First-principles data

CrCl2 (space group I4/mcm); r2SCAN+U+rVV10; density 2.89 g/cm³ [experimental value: CrCl2 (orthorhombic, Pnnm): density 2.878 g/cm³]
Ba2SrIrO6 (barium strontium iridium oxide) (space group C2/m); DFT (PBE); density 6.74 g/cm³; energy above competing phases -80 meV/atom; cohesive energy 5.23 eV/atom
BaGa2Te4 (barium gallium telluride) (space group I422); r2SCAN+rVV10; density 5.37 g/cm³; energy above competing phases 7 meV/atom; cohesive energy 3.54 eV/atom
KMnHCl2 (space group P4/mmm); r2SCAN+rVV10; density 2.79 g/cm³; cohesive energy 3.25 eV/atom
Cs2CuMnCl6 (cesium copper manganese chloride) (space group C2/m); r2SCAN meta-GGA; density 3.53 g/cm³; cohesive energy 3.31 eV/atom
Ba2FeIrO6 (barium iron iridium oxide) (space group R-3m); r2SCAN meta-GGA; density 7.61 g/cm³; energy above competing phases 15 meV/atom; cohesive energy 5.35 eV/atom; states at Fermi level 0.21 per eV per atom
eta-TiNi3 (space group P63/mmc); DFT (PBEsol); density 8.26 g/cm³; states at Fermi level 0.18 per eV per atom
LaScSe3 (lanthanum scandium selenide) (space group Pnma); DFT (PBE); density 5.36 g/cm³; energy above competing phases -11 meV/atom; cohesive energy 5.13 eV/atom
PbHfF6 (lead hafnium fluoride) (space group Fm-3m); r2SCAN meta-GGA; density 4.68 g/cm³; energy above competing phases 61 meV/atom; cohesive energy 5.29 eV/atom
Cd2FeOCl5 (space group C2/m); r2SCAN+U; density 3.29 g/cm³; energy above competing phases 119 meV/atom
hexagonal Y3Si5; DFT (PBE); density 4.30 g/cm³; energy above competing phases 10 meV/atom; cohesive energy 5.11 eV/atom; states at Fermi level 0.37 per eV per atom
AlAsO4 (space group P2/c); r2SCAN meta-GGA; density 5.22 g/cm³; energy above competing phases 33 meV/atom; cohesive energy 5.11 eV/atom [experimental value: AlAsO4 (trigonal, P3121): density 3.36 g/cm³ (293 K, X-ray density)]
Hf2IrGe (hafnium iridium germanide) (space group P21/m); DFT (PBE); density 13.59 g/cm³; cohesive energy 6.76 eV/atom; states at Fermi level 0.81 per eV per atom
ScCrS3 (scandium chromium sulfide) (space group R-3); r2SCAN+rVV10; density 3.41 g/cm³; energy above competing phases 73 meV/atom; cohesive energy 5.00 eV/atom
intermetallic Cs5Cd2Tl11 (space group Amm2); r2SCAN meta-GGA; density 7.40 g/cm³; energy above competing phases -26 meV/atom; cohesive energy 1.76 eV/atom; states at Fermi level 0.25 per eV per atom
Li3NbO4 (lithium niobium oxide) (space group P-3m1); r2SCAN meta-GGA; density 3.13 g/cm³; cohesive energy 5.41 eV/atom
ScIrGe2 (scandium iridium germanide) (space group Pnma); r2SCAN meta-GGA; density 9.51 g/cm³; energy above competing phases 73 meV/atom; cohesive energy 5.43 eV/atom; states at Fermi level 0.18 per eV per atom
LaRe2P2 (lanthanum rhenium phosphide) (space group I4/mmm); DFT (PBE); density 10.54 g/cm³; energy above competing phases 169 meV/atom; cohesive energy 6.02 eV/atom; states at Fermi level 0.62 per eV per atom
Na3Al2Bi3 (space group Cmcm); r2SCAN+rVV10; density 5.33 g/cm³; cohesive energy 2.57 eV/atom; states at Fermi level 0.035 per eV per atom
Li2TlCuO3 (lithium thallium copper oxide) (space group P3m1); r2SCAN meta-GGA; density 6.26 g/cm³; energy above competing phases 124 meV/atom; states at Fermi level 0.26 per eV per atom
intermetallic SmAu6In (space group Fm-3m); r2SCAN meta-GGA; density 15.30 g/cm³; energy above competing phases 184 meV/atom; states at Fermi level 0.39 per eV per atom
PbMn2O4 (lead manganese oxide) (space group Ama2); r2SCAN+U+rVV10; density 7.33 g/cm³; energy above competing phases 56 meV/atom
Fe2GeN3 (space group Imm2); r2SCAN meta-GGA; density 5.58 g/cm³; cohesive energy 4.71 eV/atom; states at Fermi level 0.187 per eV per atom
LiTlGeCl4 (space group Cc); r2SCAN meta-GGA; density 3.76 g/cm³; cohesive energy 3.12 eV/atom